Task: estimate the r²SCAN+rVV10 with HSE06 band edges result for I-42m Zr₃GeO₈ (101) with a Pbca ZnAs (001) overlayer.
Answer: valence band offset of the film with respect to the substrate 3.37 eV and conduction band offset of the film with respect to the substrate -1.43 eV

Q: What does r²SCAN+rVV10 with HSE06 band edges give for F-43m BP (111)B with a P6₃/mmc GaSe (0001) overlayer?
A: The valence band offset of the film with respect to the substrate is -0.11 eV and the conduction band offset of the film with respect to the substrate is -0.26 eV.

Q: What does HSE06 give for I-42d AgGaSe2(101) on I-42d MgGeP2(101), fit 2 (remark: this method missed its lab check)?
A: The valence band offset of the film with respect to the substrate is 0.20 eV.

Q: What does HSE06 give for F-43m CuBr (100) with a F-43m GaAs (100) overlayer, coincidence cell 2 (remark: not checked against measurements)?
A: The valence band offset of the film with respect to the substrate is -0.22 eV.
Experiment gives the interface of GaAs with CuBr a valence band offset of 0.85 eV (GaAs's edge is the higher, photoemission).

Task: estimate the r²SCAN+rVV10 with HSE06 band edges result for Pm-3m Sr₃BiN (110) with a F-43m AlSb (110) overlayer (remark: this method missed its lab check).
Answer: valence band offset of the film with respect to the substrate -0.56 eV

Task: estimate the r²SCAN+rVV10 with dielectric-dependent hybrid r²SCAN band edges result for P-4m2 Ga2AsP(001) [zincblende (100)] on I-42d ZnGeAs2(100), fit 3 (remark: not checked against measurements).
Answer: valence band offset of the film with respect to the substrate -0.34 eV and conduction band offset of the film with respect to the substrate 0.53 eV

Q: What does r²SCAN+rVV10 give for F-43m AlAs (100) with a P-4m2 AlInP₂ (001) [zincblende (100)] overlayer, coincidence cell 2 (remark: not checked against measurements)?
A: The valence band offset of the film with respect to the substrate is -0.08 eV.

Task: estimate the r²SCAN+rVV10 with HSE06 band edges result for F-43m BN (100) with a P4₃2₁2 ZnP₂ (001) overlayer.
Answer: valence band offset of the film with respect to the substrate 0.09 eV and conduction band offset of the film with respect to the substrate -3.58 eV